Calculations on C-doped InP (F-43m, 6.25% of In sites substituted, 1.2×10²¹ cm⁻³) (periodic array of neutral dopants, at the undoped r2SCAN+rVV10 lattice, site symmetry 3m, no spin-orbit coupling) with HSE06 on r²SCAN geometries (remark: not checked against measurements; another form is close in energy, and other methods may prefer it) yield a calculated gap between the doped cell's filled and empty bands (at the sampled k-points) of 0.448 eV.
Calculations on crystalline silicon (Fd-3m) with 7.7×10²⁰ cm⁻³ of nitrogen impurities occupying 1.56% of the lattice sites (neutral dopants in a periodic supercell, lattice constants fixed at the undoped r2SCAN values, 3m site symmetry, without SOC) with r2SCAN meta-GGA (remark: not checked against measurements; another form is close in energy, and other methods may prefer it; other states lie between the host-like edges) yield a calculated gap between the doped cell's filled and empty bands (at the sampled k-points) of 0.344 eV.
Calculations on the F-43m SiGe host with carbon incorporated at 3.12% of the germanium lattice positions (7.3×10²⁰ cm⁻³) (ordered alloy, neutral dopants in a periodic supercell, undoped r2SCAN lattice parameters, without SOC) with LAK on r²SCAN geometries (remark: not checked against measurements; other states lie between the host-like edges) yield a calculated gap between the doped cell's filled and empty bands (at the sampled k-points) of 0.951 eV.
Calculations on crystalline germanium (Fd-3m) with 2.0×10²⁰ cm⁻³ of carbon impurities occupying 0.463% of the lattice sites (periodic neutral impurities, r2SCAN lattice of the undoped host, spin-orbit coupling neglected, conduction band minimum taken at the L point) with LAK on r²SCAN geometries (remark: not checked against measurements; other states lie between the host-like edges) yield a calculated gap between the doped cell's filled and empty bands (at the sampled k-points) of 0.581 eV.
Calculations on β-Ga<sub>2</sub>O<sub>3</sub>:Sb (C2/m, [Sb] = 6.3×10²⁰ cm⁻³, on 1.67% of Ga sites) (periodically repeated neutral dopants, site with 6 O neighbors and point symmetry m, r2SCAN lattice constants of the pristine host, no SOC) with LAK on r²SCAN geometries (remark: not checked against measurements; another form is close in energy, and other methods may prefer it) yield a calculated gap between the doped cell's filled and empty bands (at the sampled k-points) of 1.119 eV.
Calculations on sulfur-doped SnO<sub>2</sub> (space group P42/mnm) with 3.12% of the oxygen substituted (1.7×10²¹ dopant atoms/cm³) (periodic array of neutral dopants, at the undoped r2SCAN lattice, site symmetry m, no spin-orbit coupling) with HSE06 on r²SCAN geometries (remark: not checked against measurements; another form is close in energy, and other methods may prefer it; other states lie between the host-like edges) yield a calculated gap between the doped cell's filled and empty bands (at the sampled k-points) of 2.353 eV.
With LAK on r²SCAN geometries, we obtain for diamond (Fd-3m) with N on 1.56% of the C sites (2.8×10²¹ cm⁻³) (periodic array of neutral dopants, at the undoped r2SCAN lattice, site symmetry 3m, no spin-orbit coupling) (remark: not checked against measurements; other states lie between the host-like edges) a calculated gap between the doped cell's filled and empty bands (at the sampled k-points) of 1.344 eV.
Calculations on hexagonal 2H-MoTe<sub>2</sub> (P63/mmc) with Mo sites 4.17% occupied by Re (5.4×10²⁰ dopants/cm³) (bulk layered crystal, periodic array of neutral dopants, at the undoped r2SCAN+rVV10 lattice, site symmetry mm2, no spin-orbit coupling) with TASK on r²SCAN+rVV10 geometries (remark: not checked against measurements; another form is close in energy, and other methods may prefer it; other states lie between the host-like edges) yield a calculated gap between the doped cell's filled and empty bands (at the sampled k-points) of 0.373 eV.
With TASK on r²SCAN geometries, we obtain for the 4H polytype of SiC (P6₃mc) with tellurium substituted for 6.25% of its silicon atoms (3.0×10²¹ dopants per cm³) (periodic supercell, dopant charge state q = 0, k site next to 4 C, undoped r2SCAN cell parameters, site point group C<sub>s</sub>, SOC not included) (remark: not checked against measurements; a negative gap means that bands overlap; its carriers are neither clearly free nor bound) a calculated gap between the doped cell's filled and empty bands (at the sampled k-points) of -0.522 eV.
Calculations on InP (F-43m) with C on 3.12% of the In sites (6.1×10²⁰ cm⁻³) (periodic array of neutral dopants, at the undoped r2SCAN+rVV10 lattice, site symmetry 3m, no spin-orbit coupling) with LAK on r²SCAN geometries (remark: not checked against measurements; another form is close in energy, and other methods may prefer it) yield a calculated gap between the doped cell's filled and empty bands (at the sampled k-points) of 0.772 eV.